First-principles data

| compound | space group | case | method | remark | result |
|---|---|---|---|---|---|
| C-type Y₂O₃ | - | Sb-for-Y substitution, net charge +1, electron spin 1/2, host Y site with 6 bonds to O averaging 2.28 Å, symmetry close to C3 | r²SCAN on HSE06 geometries | this charge is never the stable one | combined contribution of all oxygen atoms to the net spin magnetisation 0.66 electrons; combined contribution of all antimony atoms to the net spin magnetisation 0.27 electrons; combined contribution of all yttrium atoms to the net spin magnetisation 0.07 electrons |
| monoclinic ZrO2 | P21/c | Pd on Zr's site, charge -1, spin 1/2, about C1 symmetry | PBEsol on HSE06 geometries | - | combined contribution of all oxygen atoms to the net spin magnetisation 0.38 electrons; combined contribution of all palladium atoms to the net spin magnetisation 0.58 electrons; combined contribution of all zirconium atoms to the net spin magnetisation 0.04 electrons |
| tetragonal SrTiO3 | I4/mcm | Os on Ti's site, charge +3, spin 1/2, about C1 symmetry | DD-PBE0 on HSE06 geometries | some of the distortion may be the host's own | combined contribution of all oxygen atoms to the net spin magnetisation 0.40 electrons; combined contribution of all osmium atoms to the net spin magnetisation 0.58 electrons; combined contribution of all strontium atoms to the net spin magnetisation 0.01 electrons; combined contribution of all titanium atoms to the net spin magnetisation 0.01 electrons |
| rutile TiO2 | P42/mnm | Y on Ti's site, charge 0, spin 1/2, about C1 symmetry | DD-PBE0 on HSE06 geometries | - | combined contribution of all oxygen atoms to the net spin magnetisation 1.07 electrons; combined contribution of all titanium atoms to the net spin magnetisation -0.07 electrons; combined contribution of all yttrium atoms to the net spin magnetisation 0.00 electrons |